[r²SCAN] mu-Nb6Fe7: incompressibility = 175 GPa
[r²SCAN] Bi6Zn2Ru8O27 (C2): incompressibility = 136 GPa
[r2SCAN+rVV10] potassium tetraselenotungstate (Pnma): incompressibility = 19 GPa
[r2SCAN+rVV10] CuAlGeSe4 (I-4): incompressibility = 49 GPa
[r²SCAN] AgCd2AlSe4 (I-42m): incompressibility = 55 GPa
[r²SCAN] Ca2OsH6 (Fm-3m): incompressibility = 63 GPa
[r2SCAN+rVV10] Cd5OS4 (I-4m2): incompressibility = 69 GPa
[r²SCAN] V3S (P42/nbc): incompressibility = 215 GPa
[r²SCAN] RbYO2 (R-3m): incompressibility = 88 GPa
[r²SCAN] BaTi(PO4)2 (C2/m): incompressibility = 70 GPa
[r²SCAN] LiBaF3 (Pm-3m): incompressibility = 80 GPa; vs experiment: bulk modulus = 74.24 GPa (single crystal, 293 K, adiabatic, ultrasonic pulse)
[r²SCAN] Zn2GeS4 (I-42m): incompressibility = 48 GPa
[r2SCAN+U] NiVO4 (C2/m): incompressibility = 130 GPa
[r²SCAN] CaNi3Zn2 (P6/mmm): incompressibility = 114 GPa
[r²SCAN] Ti2Pd3 (Cmcm): incompressibility = 171 GPa
[r2SCAN+U] ZnCoFe4O8 (F-43m): incompressibility = 184 GPa
[r²SCAN] Nb5Ge4 (Pnma): incompressibility = 178 GPa
[r²SCAN] Ti3ZnO (Pm-3m): incompressibility = 151 GPa
[r2SCAN+D4] C4HN5 (P21/c): incompressibility = 15 GPa
[r²SCAN] AgPtO2 (P2/m): incompressibility = 141 GPa
[r²SCAN] CaMnSe2 (R-3m): incompressibility = 61 GPa
[r²SCAN] tantalum monoarsenide (I41md): incompressibility = 188 GPa
[r2SCAN+rVV10] Al2VTe4 (P-3m1): incompressibility = 31 GPa
[r²SCAN] Sm3Mg2Al (P4/mmm): incompressibility = 47 GPa
[r²SCAN] FeNi9Ga2 (P4/mmm): incompressibility = 205 GPa
[r2SCAN+rVV10] CoSeO4·5H2O (P-1): incompressibility = 39 GPa
[r²SCAN] YMnB (P4/nmm): incompressibility = 78 GPa
[r²SCAN] Pm2RhSi3 (P6/mmm): incompressibility = 108 GPa
[r²SCAN] AuSc3O6 (Pbca): incompressibility = 158 GPa
[r²SCAN] strontium dioxide (I4/mmm): incompressibility = 86 GPa
[r²SCAN] MgGaAlS4 (I-4): incompressibility = 45 GPa
[r2SCAN+rVV10] Y3NTe3 (P21/c): incompressibility = 55 GPa